DFT results

Ca2BiScO6 in P21/c, neutral Ca vacancy, Ca-rich by r2SCAN → formation energy 9.65 eV
ZrMoSi (zirconium molybdenum silicide) in Pnma, neutral Si-site vacancy, Si-rich by r2SCAN → formation energy 4.15 eV
Ba2 Na2 O2 S4 U1 in P-1, neutral O-site vacancy, O-rich by r2SCAN → formation energy 4.66 eV
monoclinic MnSb2S4 in C2/m, neutral Mn-site vacancy, Wyckoff 2a, (x, y, z) = (0, 0, 0), Mn-rich chemical potentials by r2SCAN+rVV10 → formation energy 2.47 eV
CaCuF4 (calcium copper fluoride) in I4/mcm, neutral Ca-site vacancy, Ca-rich by r2SCAN → formation energy 12.31 eV
Lu3Al5O12 (lutetium aluminum oxide) in Ia-3d, neutral Lu-site vacancy, Lu-rich by r2SCAN → formation energy 14.85 eV
eskolaite (Cr2O3), neutral O-site vacancy, O-rich by r2SCAN+U → formation energy 5.69 eV
FeB in Cmcm, neutral B vacancy, B-rich by r2SCAN → formation energy 0.74 eV
Zr2Co2In intermetallic in P4/mbm, neutral Zr-site vacancy, Zr-rich by r2SCAN (remark: ends as Co on Zr's site beside a vacancy of Co) → formation energy 3.39 eV
YBiO4 in P2/c, neutral O vacancy, site 4g at 0.24 0.06 0.57, O-rich by r2SCAN → formation energy 1.07 eV
Ba3FeN3 in P63/m, neutral Fe vacancy, Fe-rich by r2SCAN → formation energy 3.42 eV
As1 La1 Te1 in Pnma, neutral La-site vacancy, La-rich by r2SCAN+rVV10 → formation energy 6.51 eV